Simulation summary

transition-state theory on rev-vdW-DF2//r2SCAN+rVV10 run on amorphous SiO2 surface bearing 4.1 OH groups per nm², reaction O-H* + Ru(EtCp)2 → O-Ru(EtCp)* + EtCpH (Ru(EtCp)2 = bis(ethylcyclopentadienyl)ruthenium) at a full inhibitor layer of 2,2,6,6-tetramethyl-3,5-heptanedione (enol) (bound by Hthd + OH* → C11H19O2* + H2O; 1.4 per nm²), 1.45 nm² cell, gas at 10 Pa (remark: not checked against measurements; one patch of a glass that a learned potential made; the reference layer relaxed to a lower form; the slab has a lower form; with estimated vibrations) finished: Arrhenius activation energy of the reaction from the adsorbed state (250 °C) = 3.16 eV, log10 of the rate constant of the reaction from the adsorbed state in s⁻¹ (250 °C) = -19.4, log10 of the reverse rate constant in s⁻¹ (250 °C) = 6.7, Arrhenius activation energy of desorption of the gaseous product (250 °C) = 1.17 eV, log10 of the rate constant of desorption of the gaseous product in s⁻¹ (250 °C) = 6.5, log10 of the reaction probability per collision (250 °C) = -31.8